Computed values

- Cu2ZrP2 [P-3m1], (0001) facet, slab thickness = 6.1 Å: PBEsol mean nearest-neighbour (NN) spacing 2.297 Å, film thickness t from the outermost nuclear positions 3.763 Å, separation of the closest pair of atoms 2.197 Å
- YLuO3 [P3m1], (11-20) facet, slab thickness = 5.5 Å: r²SCAN mean nearest-neighbour (NN) spacing 2.130 Å, film thickness t from the outermost nuclear positions 4.150 Å, separation of the closest pair of atoms 2.045 Å
- AgCuAl [R3m], (11-20) facet, slab thickness = 5.7 Å: PBE mean nearest-neighbour (NN) spacing 2.519 Å, film thickness t from the outermost nuclear positions 4.332 Å, separation of the closest pair of atoms 2.439 Å
- hexagonal molybdenum monophosphide, (11-20) facet, slab thickness = 8.1 Å: PBE mean nearest-neighbour (NN) spacing 2.422 Å, film thickness t from the outermost nuclear positions 6.751 Å, separation of the closest pair of atoms 2.390 Å
- gray As [R-3m], sheet, 1 layer: rev-vdW-DF2 mean nearest-neighbour (NN) spacing 2.505 Å, height difference Δz between the highest and lowest atoms 1.406 Å, lattice parameter along the a axis 3.590 Å
- M-yttrium orthotantalate, (010) facet, slab thickness = 16.6 Å: PBE mean nearest-neighbour (NN) spacing 1.958 Å, film thickness t from the outermost nuclear positions 15.84 Å, separation of the closest pair of atoms 1.863 Å
- stishovite (silicon(IV) oxide) [P42/mnm], (100) facet, slab thickness = 10.5 Å: r²SCAN mean nearest-neighbour (NN) spacing 1.735 Å, film thickness t from the outermost nuclear positions 10.15 Å, separation of the closest pair of atoms 1.683 Å
- Li2AgPd [Fm-3m], (110) facet, slab thickness = 8.4 Å: LDA mean nearest-neighbour (NN) spacing 2.561 Å, film thickness t from the outermost nuclear positions 7.089 Å, separation of the closest pair of atoms 2.515 Å
- HfNbCN [R3m], (11-20) facet, slab thickness = 8.0 Å: PBE mean nearest-neighbour (NN) spacing 2.126 Å, film thickness t from the outermost nuclear positions 6.388 Å, separation of the closest pair of atoms 2.063 Å
- CoCu2 [I4/mmm], (110) surface, 6.9 Å film: PBEsol mean nearest-neighbour (NN) spacing 2.392 Å, film thickness t from the outermost nuclear positions 5.229 Å, separation of the closest pair of atoms 2.294 Å
- monoclinic Cr3Se4, (110) facet, slab thickness = 7.0 Å: PBE mean nearest-neighbour (NN) spacing 2.462 Å, film thickness t from the outermost nuclear positions 5.882 Å, separation of the closest pair of atoms 2.422 Å
- TaNbC2 [P-6m2], (11-20) surface, 5.6 Å film: PBE mean nearest-neighbour (NN) spacing 2.086 Å, film thickness t from the outermost nuclear positions 4.146 Å, separation of the closest pair of atoms 2.041 Å
- MgZn5O6 [C2], (100) facet, slab thickness = 14.5 Å: PBEsol mean nearest-neighbour (NN) spacing 1.940 Å, film thickness t from the outermost nuclear positions 12.96 Å, separation of the closest pair of atoms 1.851 Å
- B4N3P [R-3m], 2D slab, 3 layers thick: r2SCAN+D3(BJ) mean nearest-neighbour (NN) spacing 1.509 Å, height difference Δz between the highest and lowest atoms 9.019 Å, average layer-to-layer distance 3.908 Å
- TiRuTe [F-43m], (110) facet, slab thickness = 10.7 Å: r²SCAN mean nearest-neighbour (NN) spacing 2.545 Å, film thickness t from the outermost nuclear positions 9.141 Å, separation of the closest pair of atoms 2.369 Å
- WSSe [R3m], 2D slab, 4 layers thick: PBE+D3(BJ) mean nearest-neighbour (NN) spacing 2.453 Å, height difference Δz between the highest and lowest atoms 21.87 Å, average layer-to-layer distance 6.202 Å
- ceria (CeO2) [Fm-3m], (111) surface, 6.3 Å film: PBE mean nearest-neighbour (NN) spacing 2.321 Å, film thickness t from the outermost nuclear positions 4.639 Å, separation of the closest pair of atoms 2.303 Å
- TaNbCN [R3m], (11-20) facet, slab thickness = 9.4 Å: PBEsol mean nearest-neighbour (NN) spacing 2.101 Å, film thickness t from the outermost nuclear positions 7.791 Å, separation of the closest pair of atoms 2.031 Å
- NbW [Cmmm], (100) surface, 8.0 Å film: PBEsol mean nearest-neighbour (NN) spacing 2.667 Å, film thickness t from the outermost nuclear positions 6.308 Å, separation of the closest pair of atoms 2.612 Å
- ZrSiC2 [P3m1], (11-20) facet, slab thickness = 6.6 Å: PBEsol mean nearest-neighbour (NN) spacing 1.940 Å, film thickness t from the outermost nuclear positions 4.989 Å, separation of the closest pair of atoms 1.776 Å
- kotulskite (palladium monotelluride) [P63/mmc], (11-20) facet, slab thickness = 6.3 Å: PBE mean nearest-neighbour (NN) spacing 2.700 Å, film thickness t from the outermost nuclear positions 4.097 Å, separation of the closest pair of atoms 2.684 Å
- Au3Cu [P4/mmm], (110) facet, slab thickness = 8.1 Å: PBEsol mean nearest-neighbour (NN) spacing 2.680 Å, film thickness t from the outermost nuclear positions 6.031 Å, separation of the closest pair of atoms 2.601 Å
- TaS2 [R-3m], sheet, 1 layer: PBE+D3(BJ) mean nearest-neighbour (NN) spacing 2.471 Å, height difference Δz between the highest and lowest atoms 3.085 Å, lattice parameter along the a axis 3.343 Å
- InGaNAs [R3m], (11-20) facet, slab thickness = 3.8 Å: PBE mean nearest-neighbour (NN) spacing 2.064 Å, film thickness t from the outermost nuclear positions 2.886 Å, separation of the closest pair of atoms 1.867 Å